* BiAg₂BaP in P4/nmm, silver-site gold (Au_Ag) (4-fold site), 1 in 16: mBEEF average DOS within approximately ±0.4 eV of the Fermi level 0.243 states/eV per atom
* MgZrZn2, (110) film, about 12 Å thick, with Li for the outermost Mg: r²SCAN average DOS within approximately ±0.2 eV of the Fermi level 0.558 states/eV per atom
* Ta₃Ti₅N₄ in P4mm: r²SCAN average DOS within approximately ±0.4 eV of the Fermi level 0.635 states/eV per atom
* Ti2Pd2Ni2InAl in P-4m2, Ag substituting for Pd, 1 in 8: r²SCAN average DOS within approximately ±0.4 eV of the Fermi level 0.705 states/eV per atom
* ZnRb₂P₂Se₆ in P-1, neutral selenium vacancy (V_Se) (site 3 of 6), 44-atom cell: PBEsol average outward displacement of the defect's nearest neighbors 0.093 Å, maximum host-atom displacement 0.498 Å
* Ir2Ga in P2/m, Rh substituting for Ir (next to 6 Ga and 7 Ir), 1 in 16: r²SCAN+rVV10 ΔE_sub -0.48 eV
* Ni₇B₃ in P6₃mc, neutral nickel vacancy (V_Ni) (site 1 of 3), 40-atom cell: HSE06 average DOS within approximately ±0.4 eV of the Fermi level 0.327 states/eV per atom
* SnZn₂GeAs₄ in C2: HSE06 computed electronic band gap 0.92 eV
* GeSeTe in Pmm2, sheet, 1 layer: LDA cleaving energy 0.41 J/m2
* Ni₃CoY₂As₄ in C222, nickel-site iron (Fe_Ni) (5-fold site), 1 in 9: r²SCAN (remark: doubtful) ΔE_sub 0.94 eV
* Pd₃Fr₂Te₄(110) surface in Fmmm, 6.0 Å film: PBEsol (remark: doubtful: the gap is so narrow that the bands may be crossed or inverted) computed electronic band gap 0.05 eV
* IrNb, (101) surface slab, about 9 Å thick, with V for the outermost Nb: vdW-DF2 total magnetic moment per atom 0.33 μB per atom
* ScBa₂O₄(100) surface in I4/mmm, 10.3 Å film: WC computed electronic band gap 0.00 eV
* Ti4Ni4Ge3Si in Pm, Zn substituting for Ni (site 1 of 4), 1 in 8: HSE06 average DOS within approximately ±0.4 eV of the Fermi level 0.365 states/eV per atom
* Cd5Hg3Se2Te6 in Pmm2, Br substituting for Te (site 2 of 4), 1 in 12: r²SCAN+D4 (remark: doubtful: it includes the strain energy of another functional's geometry) ΔE_sub -0.11 eV
* CsCl-type PdCa: PET-OMat-S (machine-learned potential) mean atomic volume 22.2 Å³/atom
* Ni₄Ti₃Ge₄ in Immm: MACE-MPA-0 (machine-learned potential) compression modulus 156 GPa
* LaAuCu2 in R3m, (11-20) surface, 8.6 Å film: PBEsol surface energy 1.19 J/m2
* Pd₅Co in Cmmm: PBEsol minimum optical phonon frequency ω_min at the Γ point (imaginary modes negative) 128.6 cm⁻¹
* SnGaMn(001) surface in I4/mmm, 12.2 Å film: HSE06 average DOS within approximately ±0.2 eV of the Fermi level 0.340 states/eV per atom, spin polarization near the Fermi level -28.39 %, maximum local spin moment 3.809 Bohr magnetons
* MoV₂Ti in Fm-3m: r²SCAN average DOS within approximately ±0.2 eV of the Fermi level 1.725 states/eV per atom, average Fermi velocity 3.644 10⁵ m/s
* Hf3CoGe2 in Pnma, (100) surface, 15.8 Å film: PBEsol E_vac − E_F 4.24 eV
* LiCNS in Pnma, neutral C-on-S antisite, 32-atom cell: GW (G₀W₀@r²SCAN) (remark: doubtful) computed largest eigenvalue gap in the neighborhood of the Fermi level 3.803 eV
* NiPtW(110) surface in I4mm, 9.6 Å film: LDA (remark: doubtful: it includes the strain energy of another functional's geometry) surface energy 3.09 J/m2